Computed values

## θ-Al2O3 (C2/m), Hf on Al's site next to Hf on Al's site, charge +1, spin 1/2, on the Al site with 6 O at a mean 1.93 Å and the Al site with 6 O at a mean 1.93 Å, about Cs symmetry, nucleus: Al with 6 O at 1.84 to 2.01 Å, 3.01 Å from the atom with the most spin, mean of 2 alike
r2SCAN on HSE06 geometries results
²⁷Al quadrupolar coupling constant: -1.68 MHz
Voronoi atomic spin population ρ: 0.002 electrons

## (001)-oriented polar orthorhombic HfO2 (space group Pca2_1) between short-circuited titanium-terminated TiN(111) electrodes, 8 cation planes thick, rock-salt TiN strained to fit the film, abrupt single-domain model, polarization counted from cubic fluorite, with 1 O removed for each outermost cation at its top interface, polarized away from the top interface, planes counted from the interface that the polarization points away from
r2SCAN+rVV10 results
remark: not checked against measurements
average atoms-in-molecules (AIM) charge per cation in cation layer 7: 2.64 e
average atoms-in-molecules (AIM) charge per cation in cation layer 8: 1.90 e

## NiF2 (110), reaction Ni* + 2 F* + 2 C2H6(g) → Ni vacancy + Ni(C2H5)2(g) + 2 HF(g) at a top Ni atom (originally bonded to 5 F), 1.20 nm² cell
r2SCAN+rVV10 results
remark: this method missed its lab check on which materials etch
energy change of the overall reaction per etched atom: 7.47 eV

## HfS2 (P-3m1) with V on 4.17% of the Hf sites (6.2×10²⁰ cm⁻³), bulk layered crystal, periodic array of neutral dopants, at the undoped r2SCAN+rVV10 lattice, no spin-orbit coupling
TASK on r2SCAN+rVV10 geometries results
remark: not checked against measurements
calculated mean energy of the lowest majority-spin V d gap level relative to the VBM: 0.23 eV
calculated bottom of the lowest majority-spin V d level in the gap (above the valence band edge): 0.17 eV
calculated top of the lowest majority-spin V d-derived in-gap level above the valence band maximum: 0.29 eV
fractional occupation of the lowest majority-channel V d level in the gap: 50 %
share on V of the lowest majority-spin V d level in the gap: 73 %

## CH3* → CH2* + H* on CH3-precovered Ru(10-15) (7.4 CH3/nm²), 1.35 nm² cell
rev-vdW-DF2 results
remark: this method missed its lab check on clean surfaces' barriers
Ea from the adsorbed reactant: 0.40 eV
reverse Ea relative to isolated adsorbed products: 0.64 eV
transition-state energy relative to that on the clean surface, both referenced to the gas phase: 0.76 eV

## hydroxylated α-cristobalite SiO2(101) (single silanols, 4.9 OH/nm²), band of the O-H stretch of weakly hydrogen-bonded OH bonded to Si (one mode per cell) at the reacting site before the step O-HfCl3* + NH3 → O-HfCl2(NH2)* + HCl (earlier: HfCl4 binds at O-H and loses Cl as HCl), 1.6 nm² cell
DFT (PBEsol) results
mean bond distance of the stretching bonds: 0.977 angstrom

## Al/Ru-terminated RuAl(110) with one outermost Al atom replaced by Sb
rev-vdW-DF2 results
remark: this method missed its lab check on pure metals
E_subst for Sb replacing Al, with μ(Sb) = E(SbH3, gas) − (3/2)E(H2, gas) and μ(Al) = E(solid Al) per atom: -1.74 eV
energy of segregation from the corresponding site 4.2 Å deep to this site (negative if favorable): -1.38 eV

## zinc-blende ZnS(110), with one H2S for each top Zn, a third of them split into SH and H, recoil ejection of Zn(SH) from the surface, kick along the outward normal to the group Zn(SH) as a whole, which has 3 Zn-S bonds to the surface and whose Zn lies 2.71 Å below the highest atom, 1.22 nm² cell at 0 K, one trajectory after a recoil of 10.83 eV
r2SCAN molecular dynamics results
E_kin,⊥(Zn(SH)) at t = 92.92 fs: 4.03 eV
E_kin,⊥(Zn(SH)) at t = 112.72 fs: 3.06 eV
E_kin,⊥(Zn(SH)) at t = 134.72 fs: 2.25 eV
E_kin,⊥(Zn(SH)) at t = 161.12 fs: 1.59 eV
E_kin,⊥(Zn(SH)) at t = 191.92 fs: 1.08 eV
E_kin,⊥(Zn(SH)) at t = 229.32 fs: 0.73 eV

## reaction W(C6H6)2(g) + 15/2 O2(g) → W(s) + C6H6(g) + 6 CO2(g) + 3 H2O(g)
optB88-vdW//rev-vdW-DF2 results
remark: this method missed its lab check, putting depositions too far uphill
ΔE_rxn (electronic): -33.43 eV
ΔG_rxn (200 °C, each gas at 1 bar): -34.15 eV
ΔG_rxn (300 °C, each gas at 1 bar): -34.36 eV
ΔG_rxn (400 °C, each gas at 1 bar): -34.56 eV

## Si diffusion along the Σ5 (210)[001] symmetric tilt grain boundary in bcc Mo
r2SCAN meta-GGA results
remark: this method missed its lab check
energy change on segregation from the lowest-energy site in bulk Mo (negative if energetically favourable): -1.40 eV

## bare GaAs(110), surface Ga atom (bonded to 3 As, and to N of the adsorbate; 0.4 Å below the adsorbate-free surface's top heavy atom) beside the adsorbed product of the step N2H4 → NHNH2* + H* (N2H4 dissociates at a bond to H), coverage 0.74 per nm²
r2SCAN ΔSCF on r2SCAN+rVV10 geometries results
remark: its lab check passed, but had no case like this; the product may have lower forms
Ga 2p3/2 relative binding energy (substrate line set to zero): 0.33 eV
Ga 2p3/2 BE shift from the substrate line (initial-state part only): 0.03 eV
ΔBE_final(Ga 2p3/2) vs. substrate peak: 0.30 eV

## amorphous Ru37Ta37N26 with one added Sb atom, relaxed from the largest voids, mean over sites
RPBE on r2SCAN geometries results
remark: not checked against measurements; a learned potential made the glass
dissolution energy relative to bulk Sb: 0.98 eV

## otherwise bare InAs(110), reaction CH3* + H* → CH4(g) (recombinative desorption) at two bonded surface atoms (In-CH3 and As-H), 1.57 nm² cell
transition-state theory on ωB97M-V//r2SCAN+rVV10 results
remark: r2SCAN+rVV10 missed its lab check on barriers
log10 of the rate coefficient for crossing the barrier, in s⁻¹, at 400 °C: -0.2
log10 of the rate coefficient for crossing the barrier, in s⁻¹, at 550 °C: 2.2
log10 of the rate coefficient for crossing the barrier, in s⁻¹, at 700 °C: 3.9

## diffusion of the pair of substitutional Cu and a vacancy on Ni sites in bulk NiAl
r2SCAN meta-GGA results
remark: this method missed its lab check
barrier to migration: 2.82 eV

## dissociative electron ionisation of an isolated WOCl4(OH2) molecule into WCl4(OH2)⁺, atomic oxygen and 2 outgoing electrons
CCSD(T)//ωB97X-D3(BJ) results
remark: not checked against measurements; some of this molecule's thresholds have a large triples correction
0 K thermochemical threshold energy: 13.84 eV

## C absorbed interstitially below the ferromagnetic Ni(111) surface, 2.1 C atoms/nm², most stable site 2.15 to 4.3 Å deep
RPBE on rescaled rev-vdW-DF2 geometries results
remark: the same calculation in rev-vdW-DF2 missed its lab check on pure metals
ΔE_abs of C vs. gas-phase CH4 − 2 H2 (negative = exothermic): 2.16 eV
relative energy vs. surface C: -0.19 eV